First-principles data

trigonal Cs2HfF6 (space group No. 164) by PBE0 => computed band gap 10.15 eV
trigonal CaBi2Br2 (space group No. 164) by r²SCAN+rVV10 => volume 35.9 Å³ per atom
Na7Te2F3 (space group P4/mmm) by r2SCAN => volume 19.5 Å³ per atom
triclinic Y3CuO6 (space group No. 2) by r²SCAN+rVV10 => energy of formation -3.13 eV per atom
pyrochlore Ho2Zr2O7(331) by r2SCAN => surface energy 1.16 J/m²
orthorhombic Y2MgNi2 (space group No. 65) by PBE, from the Fermi surface => mean plasma frequency 3.76 eV
MgGa2Br8 (space group C2/m) by r²SCAN+rVV10 => Debye mean of the sound speeds 1.26 km/s, highest sound speed in any direction 3.21 km/s, lowest sound speed in any direction 0.63 km/s, acoustic impedance of a polycrystal 8.6 MRayl, least lattice thermal conductivity at 300 K by Cahill's model 0.26 W/(m K)
cubic LiZnN (space group No. 216) by r²SCAN, averaged at 300 K => mean hole mass 0.87 mₑ
cubic Rb2GeCl6 (space group No. 225) by the Bethe-Salpeter equation (on r²SCAN's bands) => binding energy of the lowest singlet exciton by the Bethe-Salpeter equation 1.163 eV, height of the first bright exciton above the lowest singlet 631 meV, total oscillator strength of the first bright exciton 0.82 per nm³, height of the lowest singlet exciton above the lowest triplet 227.8 meV
tetragonal LaZnGeO (space group No. 129) by anisotropic Eliashberg theory in PBEsol => superconducting temperature by anisotropic Eliashberg theory 1.9 K
tetragonal YSbTe (space group No. 129) by r2SCAN => share of sunlight that a flat surface absorbs 50 %, plasmonic quality −ε1/ε2 at 800 nm 0.31, reflectance at 800 nm 58 %, transmittance of daylight through a film 10 nm thick 50 %, contrast of the reflectance between polarisations at 800 nm 34 points, ratio of the second-greatest to the greatest of the three principal plasma energies 1
tetragonal Li8Ca3MgF16 (space group No. 129), compare: mixture by PBEsol against the same mixture => energy in PBEsol above the mixture of its competing phases 29 meV per atom
SrBiO2Cl (space group Cmcm) by r2SCAN => volume 20.1 Å³ per atom
cubic SrYIr4 (space group No. 216) by linear response in PBEsol => electron-phonon coupling λ 1.43
cubic K2NaFeF6 (space group No. 225) by r²SCAN+U => largest atomic moment 4.09 μB, magnetisation 0.00 T, lead of parallel spins over the best other order -1 meV per magnetic atom
B3 MgSe by r²SCAN, of the electrons alone, at long wavelengths => birefringence 0.000, refractive index 2.059 [experimental value: MgSe (halite type, Fm-3m): refractive index = 2.48 (at 589 nm)]
MgGeSb2I4 (space group P3m1) by a calculation of effective masses (r²SCAN on HSE06+D3's structure, without spin-orbit coupling) => mean hole mass 1.13 mₑ, density-of-states mass of the electrons 0.94 mₑ, electron mass in the lightest direction 0.30 mₑ, electron mass in the heaviest direction 1.36 mₑ, electrons' distance to the next band at their edge 0.29 eV, density-of-states mass of the holes 0.99 mₑ
rhombohedral AgMgInBr6 (space group No. 146) by optB86b-vdW => volume 28.0 Å³ per atom
rhombohedral Ba2Zn3I (space group No. 166) by r²SCAN+rVV10, from the optical spectrum => plasma energy of the free electrons 3.98 eV
monoclinic LiGa(TeO3)2 (space group No. 14) by r2SCAN => energy of formation -1.47 eV per atom
defect chalcopyrite CdAl2S4 (space group No. 82) by GW (G0W0 from r²SCAN) => computed band gap 4.60 eV [experimental value: band gap = 4.2 eV (tetragonal, approximate)]
tetragonal KBe2Sb2 (space group No. 139) by phonons alone in PBEsol, at 300 K => mean free path of electrons at 300 K 8.1 nm
orthorhombic CaB3C4N (space group No. 25) by a calculation of effective masses (r²SCAN on HSE06's structure, without spin-orbit coupling) => hole mass in the lightest direction 0.25 mₑ, hole mass in the heaviest direction 4.35 mₑ, holes' distance to the next band at their edge 1.05 eV, electrons' least distance to the next band, among the states near their edge 1.16 eV, holes' least distance to the next band, among the states near their edge 0.77 eV, mean mass of the heavier carrier in r2SCAN 0.44 mₑ
Cd2OCl2 (space group Fddd) by r²SCAN+rVV10 => volume 20.5 Å³ per atom
cubic TaOs (space group No. 221) by r2SCAN => density 19.35 g/cm³, cohesive energy 8.29 eV/atom, states at Fermi level 1.11 per eV per atom
monoclinic BaHf2Se4 (space group No. 12) by r²SCAN+rVV10 => density 7.13 g/cm³, cohesive energy 5.45 eV/atom, states at Fermi level 0.44 per eV per atom
tetragonal NaBa2PbH (space group No. 123) by r2SCAN => volume 31.2 Å³ per atom
ilmenite TiSnO3 by r²SCAN+rVV10 => exfoliation energy 15.7 meV/Å²
tetragonal AcTeI (space group No. 129) by r²SCAN+rVV10 => computed least direct gap 1.08 eV
rhombohedral AuCrSe2 (space group No. 166) by r²SCAN+rVV10 => energy of formation -0.53 eV per atom
cubic ordered Ba0.5Sr0.5 (space group No. 221) by PBEsol, Reuss's bound at 300 K => Reuss bulk modulus at 300 K by PBEsol 10.1 GPa
rhombohedral YNi2ScO6 (space group No. 146) by HSE06 => volume 10.5 Å³ per atom